1. K2TaAsO6 [Fm-3m]: HSE calculated electronic band gap 3.29 eV
2. SnReS4, atomically thin sheet: rev-vdW-DF2 (remark: doubtful) work function 5.79 eV
3. NbW3Se8 [Pmm2], neutral missing Se atom (site 2 of 4), pure-element reservoirs, 24-atom supercell: PET-MAD-S 1.6 (machine-learned potential) (remark: doubtful: it includes the strain energy of another functional's geometry) ΔE_f 2.76 eV
4. Al3P2As [Cm]: GGA-PBE (remark: doubtful) conduction-band effective mass 0.33 m₀
5. NaAlSi(100) surface [P4/nmm], 4.1 Å thick layer: r²SCAN valence band maximum below the vacuum level 3.26 eV
6. ordered ZrSTe0.25Se0.75, atomically thin sheet: revPBE valence band maximum below the vacuum level 5.37 eV
7. InGaSbAs [P3m1], (11-20) surface, 8.7 Å film: GGA-PBE E_surf 0.37 J/m2
8. cubic SrTiO3 [Pm-3m], neutral missing O atom, 40 atoms per supercell: GGA-PBEsol mean outward relaxation of the nearest neighbours around the defect 0.075 Å, max. displacement of host atoms 0.107 Å
9. ordered AlP0.5As0.5(11-20) surface [R3m], 6.0 Å thick layer: GGA-PBE E_vac − E_CBM 5.08 eV
10. TiSiC2(11-20) surface [P3m1], 9.7 Å thick layer: LDA valence band maximum below the vacuum level 4.54 eV
11. Na2MnCl4(010) surface [Pbam], 11.8 Å thick layer: BLYP valence band maximum below the vacuum level 4.99 eV
12. alpha-WB [I41/amd], (110) surface, 6.6 Å film: r2SCAN+SOC (remark: doubtful: it includes the strain energy of another functional's geometry) E_surf 2.30 J/m2